Computed values

[r2SCAN] Mn2Pt9Bi in P4/mmm: average Bader volume of Mn = 9.6 Å3, average Bader volume of Pt = 17.2 Å3, average Bader volume of Bi = 16.5 Å3
[r²SCAN+rVV10] Na2Ba3PaS6 in C2/m: average Bader volume of Na = 10.0 Å3, average Bader volume of Ba = 26.9 Å3, average Bader volume of Pa = 20.9 Å3, average Bader volume of S = 35.5 Å3
[r2SCAN] Ti5NbIn4 in P4/mmm: average Bader volume of Ti = 13.5 Å3, average Bader volume of Nb = 22.3 Å3, average Bader volume of In = 24.9 Å3
[r2SCAN] Ti3GaC in P4/mbm: average Bader volume of Ti = 10.9 Å3, average Bader volume of Ga = 24.9 Å3, average Bader volume of C = 13.6 Å3
[r2SCAN] LaPt2Ga in Pnma: average Bader volume of La = 20.2 Å3, average Bader volume of Pt = 23.0 Å3, average Bader volume of Ga = 13.2 Å3
[r2SCAN] HfZr2FeCu2Al3 in Amm2: average Bader volume of Hf = 15.3 Å3, average Bader volume of Zr = 15.1 Å3, average Bader volume of Fe = 24.6 Å3, average Bader volume of Cu = 22.1 Å3, average Bader volume of Al = 10.9 Å3
[r2SCAN] NiPt6Cu5 in P2/m: average Bader volume of Ni = 9.9 Å3, average Bader volume of Pt = 16.8 Å3, average Bader volume of Cu = 10.0 Å3
[r2SCAN] Ho2Mo3Si4 in P21/c: average Bader volume of Ho = 14.9 Å3, average Bader volume of Mo = 16.6 Å3, average Bader volume of Si = 17.4 Å3